First-principles data

Compound & Space group & System & Method & Result \\
\hline
MgBeTe$_2$ & No. 33 & Cu$_\text{Be}$ center & the study of a defect (r2SCAN, against HSE06's band edges, with one trapped carrier's self-interaction removed) & E$_{form}$ (mid-gap Fermi level, growth conditions favoring the defect) -0.23 eV \\
ordered Hf$_{0.5}$Zr$_{0.5}$SiO$_4$ & No. 119 & S$_\text{Si}$ center & the study of a defect (r2SCAN, against HSE06's band edges) & E$_{form}$ (mid-gap Fermi level, growth conditions favoring the defect) 1.43 eV \\
PbCd$_9$Be$_{10}$Te$_{20}$ & No. 82 & H$_\text{i}$ center & the study of a defect (r2SCAN+rVV10, against HSE06's band edges) & E$_{form}$ (mid-gap Fermi level, growth conditions favoring the defect) 1.45 eV \\
LiBe2AlTe4 & I-42m & Na on Be's site & the study of a defect (r2SCAN, against HSE06's band edges, with one trapped carrier's self-interaction removed) & E$_{form}$ (mid-gap Fermi level, growth conditions favoring the defect) 0.20 eV \\
Be3TeSe2 & I-4m2 & Li on Be's site & the study of a defect (r2SCAN+rVV10, against HSE06's band edges, with one trapped carrier's self-interaction removed) & E$_{form}$ (mid-gap Fermi level, growth conditions favoring the defect) 0.33 eV \\
Sr$_2$HfO$_4$ & No. 61 & Ni$_\text{i}$ center & the study of a defect (r2SCAN, against HSE06's band edges) & E$_{form}$ (mid-gap Fermi level, growth conditions favoring the defect) 2.52 eV; mid-gap formation enthalpy ΔH$_f$ of the Ni interstitial (Δμ_Ni = 0 relative to the element) 2.52 eV \\
LiCuGaAlS$_4$ & No. 82 & P$_\text{S}$ center & the study of a defect (r2SCAN+rVV10, against HSE06's band edges) & E$_{form}$ (mid-gap Fermi level, growth conditions favoring the defect) 1.11 eV; E$_{peak}$ of the acceptor emission 1.87 eV; classical carrier capture barrier ΔE$_b$ 3.15 eV \\
1T-GeI$_2$ & - & H$_\text{i}$ center & the study of a defect (r2SCAN+rVV10, against HSE06's band edges) & E$_{form}$ (mid-gap Fermi level, growth conditions favoring the defect) 1.61 eV; H⁺ interstitial formation energy at the valence band edge 0.72 eV \\